DFT results

A Fe atom occupying a B lattice site in zincblende boron nitride (defect charge 0, electron spin 5/2, local symmetry close to Td) was studied in DD-PBE0 on HSE06 geometries, where its sum of B atomic spin populations equals 0.17 electrons, its sum of Fe atomic spin populations equals 3.91 electrons and its sum of N atomic spin populations equals 0.92 electrons.